α-cristobalite SiO2(101) with 4.9 single silanols per nm², band of the bend of OH bonded to Si (mixed with the Si-O stretch of OH bonded to Si; motion of the slab's own bonds; the lower in wavenumber of 2 such; 3 modes per cell) at the reacting site after the step O-HfCl3* + glycol → O-HfCl2(OCH2CH2OH)* + HCl (earlier: HfCl4 binds at O-H and loses Cl as HCl), 1.6 nm² cell
functional: DFT-PBEsol
remark: not checked against measurements; another conformer than in r2SCAN+rVV10; the product may have lower forms
IR intensity per cell with the field normal to the surface: 160 km/mol